Simulation summary

Compound, Case, Functional, Remark, Result
uncoated θ-TaN(0001) whose outermost layer is Ta, "ordered monolayer of the amine C4H11N (R-NH2 → RNH2*, R = butyl), Γ = 5.38 molecules nm⁻², 2/cell", BEEF-vdW on rev-vdW-DF2 geometries, "not checked against measurements; the uncoated surface has a lower, rebuilt form", "average reaction energy per adsorbate (uncoated surface and gas as reference, negative = favourable) -0.85 eV"
clean h-La2O3(0001) surface, "ordered monolayer of the carboxylic acid C19H38O2 (R-COOH → RCOO* + H*, R = octadecyl, H* on a surface anion), Γ = 2.99 molecules nm⁻², 2/cell", rev-vdW-DF2, not checked against measurements; includes a rearrangement of the surface, "average reaction energy per adsorbate (uncoated surface and gas as reference, negative = favourable) -3.25 eV; area-normalized reaction energy with respect to the uncoated substrate and the vapor (negative values favorable) -9.7 eV/nm²"
"hydroxylated (-111) surface of monoclinic HfO2, with 2.3 terminal and 2.3 bridging OH per square nanometre", "ordered monolayer of the aminosilane C8H21NSi (O-H* + R-SiMe2(NMe2) → O-SiMe2R* + HNMe2, R = butyl), Γ = 2.29 molecules nm⁻², 1/cell", rev-vdW-DF2, not checked against measurements, "average reaction energy per adsorbate (uncoated surface and gas as reference, negative = favourable) -1.18 eV; area-normalized reaction energy with respect to the uncoated substrate and the vapor (negative values favorable) -2.7 eV/nm²"
bare α-Al2O3(1-102), "ordered monolayer of the alcohol C10H5F17O (R-OH → RO* + H*, R = 1H,1H,2H,2H-perfluorodecyl, H* on a surface anion), 2.74 molecules per nm², 2 per cell", optB88-vdW on rev-vdW-DF2 geometries, not checked against measurements, "average reaction energy per adsorbate (uncoated surface and gas as reference, negative = favourable) -2.96 eV"
bare (100)-oriented TiN surface, "ordered monolayer of the alcohol C4H10O (R-OH → RO* + ½ H2, R = butyl), Γ = 4.48 molecules nm⁻², 2/cell", r²SCAN+rVV10 on rev-vdW-DF2 geometries, not checked against measurements, "average reaction energy per adsorbate (uncoated surface and gas as reference, negative = favourable) -1.75 eV; surface work function prior to functionalisation 2.79 eV"
"rutile SnO2, clean (110) surface", "ordered monolayer of the thiol C10H5F17S (R-SH → RS* + H*, R = 1H,1H,2H,2H-perfluorodecyl, H* on a surface anion), Γ = 1.86 molecules nm⁻², 2/cell", BEEF-vdW on rev-vdW-DF2 geometries, not checked against measurements; sensitive to the slab's thickness, "average reaction energy per adsorbate (uncoated surface and gas as reference, negative = favourable) -2.40 eV"
"4H-SiC(0001), with one OH on each top Si atom", "ordered monolayer of the silanetriol C6H8O3Si (O-H* + R-Si(OH)3 → O-Si(OH)2R* + H2O, R = phenyl), 4.07 molecules per nm², 2 per cell", r²SCAN+rVV10 on rev-vdW-DF2 geometries, not checked against measurements; on the hexagonally stacked one of this polytype's two terraces; the silanes aren't cross-linked, "average reaction energy per adsorbate (uncoated surface and gas as reference, negative = favourable) -0.40 eV"
clean Pt(111) single-crystal surface, "ordered monolayer of the sulfonic acid C4H10O3S (R-SO3H → RSO3* + ½ H2, R = butyl), Γ = 4.28 molecules nm⁻², 2/cell", rev-vdW-DF2, not checked against measurements; includes a rearrangement of the surface, "average reaction energy per adsorbate (uncoated surface and gas as reference, negative = favourable) -0.78 eV; area-normalized reaction energy with respect to the uncoated substrate and the vapor (negative values favorable) -3.3 eV/nm²"